According to ωB97M-V/SMD//B3LYP-D4, the second transition state in the aqueous cleavage of the Ge-O bond of Ge(SiH3)3-OH (a cluster model of SiGe) by F⁻ (3 further explicit waters, etchant at 1 mol/L, associative path; at this point: H transfer) has a Ge-O WBO (bond to leaving group) of 0.26, a q_IAO(central Ge) of 0.36 e and an IAO charge on the leaving O of -0.82 e.
At the ωB97M-V/SMD//B3LYP-D4 level, the third activated complex of the reaction in which H3PO4 splits the germanium–oxygen bond of Ge(OGeH3)2(OH)-OGeH3 (a cluster mimicking GeO2) in aqueous solution (3 further explicit waters, etchant at 1 mol/L, associative path; at this point: Ge-O breaks) shows a Ge-O WBO (bond to leaving group) of 0.15, a q_IAO(central Ge) of 1.73 e and an IAO charge on the leaving O of -0.83 e.